First-principles data

According to EAM (force field), tetragonal PtW (P4/mmm) has a V/N of 16.6 Å^3/atom.